Simulation summary

At the r2SCAN+rVV10 level, AsIO6 in R3 shows a crystal density of 4.94 g/cm3 and a cohesive energy Ec of 3.29 eV atom⁻¹.
According to GGA-PBE, Ni3Ta2Si Laves phase has a magnetization M of 0.0 μB/atom.
According to r2SCAN+U, CsMnCl3 in R-3m has a maximum local moment m_max of 4.49 Bohr magnetons, a saturation magnetization of 0.00 T and a FM stabilisation energy against the most favourable competing order of -24 meV per magnetic atom.
At the r²SCAN level, magnesium manganese hydride (MgMn2H4) in Fd-3m shows a maximum local moment m_max of 2.36 Bohr magnetons, a saturation magnetization of 1.11 T, a magnitude of the spin polarization at the Fermi level of 41 % and a FM stabilisation energy against the most favourable competing order of 7 meV per magnetic atom.